Ba3SrCa4Sn4 [Pm]
functional: hybrid DFT (HSE06)
density: 4.174 g/cm³
mean distance to the nearest neighbour: 3.360 Å
lattice constant a: 8.788 Å
lattice constant b: 5.280 Å
lattice constant c: 9.730 Å
β of the conventional cell: 90.22 °